SrRu2O6(0001) slab (P-31m), a half-occupied layer of Sr termination above 3 O, from the bulk band edges; r²SCAN; IP 3.7 eV
half-Heusler TbPtSb, substitutional C impurity at the Sb site, in the growth regime where the defect forms most readily; r²SCAN with HSE06 band edges; defect formation energy ΔHD,q (q = +1, EF = EV) 5.64 eV; defect formation energy ΔHD,q (q = 0, EF = EV) 5.05 eV; defect formation energy ΔHD,q (q = -1, EF = EV) 5.06 eV
CuGeSiP3(100) slab (Cm), GeP termination above SiP; r²SCAN; workfunction 5.4 eV
wurtzite ZnO (P63mc), substitutional Cu impurity at the Zn site paired with H in an interstitial position; r²SCAN; (+1/0) donor level above the valence band 0.75 eV
BiGeTe3 (P-31m), substitutional I impurity at the Te site; r²SCAN+rVV10 with HSE06 band edges; (+1/-1) transition level above the valence band 0.54 eV; (+1/-1) transition level below the conduction band 0.21 eV
Ba3CaRu2O9(01-11) slab (P-3m1), O termination above Ba3O, from the bulk band edges; HSE06; IP 4.5 eV
beta-GaS, substitutional Br impurity at the S site; r²SCAN+rVV10 with HSE06 band edges; zero-phonon energy for hole capture at a centre of charge 0 1.68 eV; relaxation energy for hole capture in charge state 0 0.60 eV; average phonon energy for hole capture in charge state 0 21 meV; lower bound on the Huang–Rhys factor S for hole capture in charge state 0 28.0; classical NMP hole-capture barrier (initial charge state 0) 0.49 eV; vertical emission energy for radiative hole capture by the 0 state 1.08 eV
rutile MgF2, substitutional Sc impurity at the Mg site, in the growth regime where the defect forms most readily; r²SCAN with HSE06 band edges; defect formation energy ΔHD,q (q = +1, EF = EV) -6.53 eV
celestine (SrSO4) (Pnma), Na on Sr's site, in the growth that favours it most; r²SCAN with HSE06 band edges; defect formation energy with EF halfway between the VBM and CBM -1.21 eV
YScMg2Ag4(10-11) slab (R-3m), Ag termination above Mg; r²SCAN; workfunction 3.9 eV
D019 MgCd3 (P63/mmc), neutral vacancy on the Cd sublattice, Cd-rich conditions; r²SCAN; formation energy without structural relaxation 0.44 eV
TixV1−xO2 (x = 0.625) (Pbca), random-alloy phase; r²SCAN; mean first-shell distance R for Ti–O pairs 1.96 angstrom; mean first-shell distance R for V–O pairs 1.94 angstrom